First-principles data

* tetragonal BaTiO₃, substitutional Pd impurity at the Ti site: r²SCAN (remark: the perfect host is probably unstable at 0 K) d_min(Pd–O), q = 0 2.00 Å, Pd dopant offset from the lattice site at q = 0 0.14 Å, d_min(Pd–O), q = -1 2.03 Å, Pd dopant offset from the lattice site at q = -1 0.10 Å, d_min(Pd–O), q = -2 2.15 Å, Pd dopant offset from the lattice site at q = -2 0.10 Å
* ZrSiO4 in I41/amd, Pd on Zr's site: HSE06 (remark: this charge state isn't settled) d_min(Pd–O), q = -2 2.17 Å, Pd dopant offset from the lattice site at q = -2 0.32 Å, d_min(Pd–O), q = -3 2.25 Å, Pd dopant offset from the lattice site at q = -3 0.01 Å
* zircon-type HfSiO₄, Pd interstitial defect: DD-RSH-CAM d_min(Pd–O), q = +4 1.93 Å, d_min(Pd–O), q = +3 1.93 Å, d_min(Pd–O), q = +2 2.05 Å, d_min(Pd–O), q = +1 2.03 Å, d_min(Pd–O), q = 0 2.08 Å, d_min(Pd–Si), q = -2 2.20 Å
* ordered Hf₀.₅Zr₀.₅O₂ in P-1, Pd interstitial defect, ordered alloy: DD-RSH-CAM d_min(Pd–O), q = +4 1.93 Å, d_min(Pd–O), q = +3 1.95 Å, d_min(Pd–O), q = +2 1.97 Å, d_min(Pd–O), q = +1 2.11 Å, d_min(Pd–O), q = 0 2.09 Å, d_min(Pd–O), q = -2 2.13 Å